PBEsol gives Ba4Zn2Bi3P (barium zinc bismuth phosphide) [Cm, No. 8] (remark: without LO-TO splitting) a highest zone-center phonon frequency of 244 cm⁻¹. SevenNet-0 (machine-learned potential) predicts that CdHg2Zn2Se5 (cadmium mercury zinc selenide) [R3m, No. 160] has a formation energy of -0.47 eV per atom.